Compound & Symmetry & Case & Functional & Remark & Result \\
\hline
BiSbSe$_4$ & C2/m & - & BEEF-vdW & doubtful: it includes the strain energy of another functional's geometry & enthalpy of formation -0.15 eV per atom \\
cuprous oxide & Fm$\bar{3}$m & - & DFT (LDA) & doubtful: the cell is unstable against strain in DFT & elastic stiffness coefficient c$_{11}$ 195.2 GPa; elastic stiffness coefficient c$_{12}$ 138.2 GPa; elastic stiffness coefficient c$_{44}$ -25.37 GPa \\
AgAuHf$_2$ & Pmma & - & PET-OMAD-S (machine-learned potential) & - & enthalpy of formation -0.38 eV per atom \\
Al$_2$F$_8$Hf & C2/m & (010) in-plane biaxial strain of -1% & DFT (r2SCAN) & doubtful & electron band mass 7.26 m0 \\